DFT results

crystal; symmetry; system; functional; result
TaTi3; I4/mmm; -; OFR2; "density of states within about 0.2 eV of the Fermi level 1.507 states/eV per atom; mean Fermi velocity 3.087 10⁵ m/s"
CrAu2Ni; I-4m2; -3.6% uniaxial strain along [110]; DFT (r2SCAN); "density of states within about 0.4 eV of the Fermi level 0.804 states/eV per atom; largest spin moment on one atom 3.583 μB"
Zr2TiS2Se4; P3m1; +2% biaxial strain in (0001), no Poisson relaxation; rVV10; "energy relative to the unstrained cell 7.460 meV/atom; mean in-plane stress, positive in tension 2.467 GPa"
Co4CuSe8; F-43m; -; vdW-DF3-opt1; volume 18.0 Å³ per atom